reaction C2H5* → C2H4* + H* on Al-terminated θ-CuAl2(001) precovered with 4.1 C2H5 per nm², supercell area of 1.46 nm² / rev-vdW-DF2 (remark: not checked against measurements; the surface itself rearranges) / reaction energy with each species adsorbed separately 0.19 eV
a-InGaZnO4, nearest metal to an H on metal at an O vacancy holding one H (charge -1; with two electrons trapped on metals) / LAK on r²SCAN geometries (remark: such values missed their lab check, which had only other elements; a learned potential made the glass; most sites may ionize in a larger cell; some sites include a lasting rearrangement of the glass; most sites are probably less stable than at charge +1) / average magnitude of C_Q = e²qQ/h for ¹¹⁵In over 13 sites where the species is In 284 MHz / ¹¹⁵In C_Q magnitude (min. of 13 In sites) 92 MHz / maximum magnitude of the ¹¹⁵In quadrupolar coupling constant C_Q over 13 In sites 410 MHz / SD (1σ) of abs(C_Q) for ¹¹⁵In over 13 In sites 87 MHz / size of the quadrupole coupling C_Q of ¹¹⁵In (mean over the 5 sites where it's bonded to 4 O and 1 H) 276 MHz / size of the quadrupole coupling C_Q of ¹¹⁵In (mean over the 6 sites where it's bonded to 5 O and 1 H) 251 MHz
tetragonal Ca5Ag3 (I4/mcm, #140) / r2SCAN / unit-cell parameter a 7.954 angstrom / c 14.950 angstrom [experiment: a = 8.039, c = 15.011 Å (tetragonal)]
α-cristobalite SiO2(101) with 4.9 single silanols per nm², reaction O-SiH2I* + H → O-SiH2* + HI (ligand's removal by a hydrogen atom; following O-H* + SiH2I2 → O-SiH2I* + HI; the grafted Si is bonded to one O of the surface), 1.63 nm² cell / HSE06-D3(BJ)//r²SCAN+rVV10 with a ωB97M-V cluster correction (remark: not checked against measurements) / ΔE_rxn (separated reactants → separated products) 0.48 eV